Computed values

compound	space group	system	functional	remark	result
monoclinic SbNbCl8	C2/m	at 2 GPa	PBE+D3(BJ)	-	volume per atom 24 Å³ per atom
tetragonal GaN5O14	I-4	+1.5% biaxial strain in the (001) plane	r²SCAN+D3(BJ)	-	energy relative to the unstrained structure -0.105 meV/atom; average in-plane stress (σ_xx + σ_yy)/2 (tensile > 0) 0.349 GPa
WSeTe	-	2D sheet, +1% uniaxial strain along a shortest lattice vector, other dimensions held	r2SCAN	-	energy relative to the unstrained structure 1.142 meV/atom; σ_2D (uniaxial, tensile positive) 1.065 N/m
monoclinic GaAl6P7	Cm	-3% biaxial strain in the (010) plane	PBE0	-	calculated minimum direct band gap 2.847 eV
monoclinic Si4C3Ge	Cm	+1.2% shear strain between [100] and [010]	PBE	-	mean density of states in a window of roughly ±0.2 eV centred on E_F 0.140 states/eV per atom; energy relative to the unstrained structure 0.590 meV/atom; shearing stress (τ) 1.141 GPa
monoclinic Ta6CN2	C2/m	+1.2% biaxial strain in the (001) plane	PBEsol	-	volume per atom 13 Å³ per atom
tetragonal NaPd3	I4/mmm	+3% biaxial strain in the (001) plane	PBE	-	calculated electronic band gap 0.0 eV
Ti2Se3S	-	2D sheet	PBE	doubtful: it includes the strain energy of another functional's geometry	enthalpy of formation -1.2 eV atom⁻¹
Ni2BiAsO6	Cmcm	-	r2SCAN	-	total magnetic moment per atom 0.0 μB/atom
TiTa2Si6	C222	-3% uniaxial strain along [010]	LDA	-	volume per atom 14 Å³ per atom
rhombohedral In5BN6	R3	-	MACE-MPA-0 (machine-learned potential)	-	enthalpy of formation 0.0 eV atom⁻¹
tetragonal FeCo3	P4/mmm	+2% biaxial strain in the (100) plane, other dimensions held	PBE	-	total magnetic moment per atom 1.9 μB/atom